According to DD-RSH-CAM, tungsten replacing niobium in tetragonal dysprosium orthoniobate (remark: 4f levels left out) has a (0/−1) thermodynamic transition level above the valence band edge of 5.37 eV and a (0/−1) thermodynamic transition level below the conduction band edge of 1.26 eV.